NbWMo2Se8 in Pmm2 (+3% biaxial strain in the (010) plane) was studied in GFN1-xTB (tight binding), where its cell volume per atom equals 19.9 Å³ per atom.
tetragonal Ca₂TiGeN₄ in #82 (-1% biaxial strain parallel to (001)) was studied in PET-OMat-S+D3(BJ) (machine-learned potential), where its cell volume per atom equals 13.8 Å³ per atom.